First-principles data

Crystal  Symmetry  System  Functional  net spin moment [μB per atom]
tetragonal Cu2PtMn  P4/mmm  at 10 GPa  PBEsol+SOC  1.12
Mn2Cl2BrI  Cm  spins 120° spiral  HSE06  0.00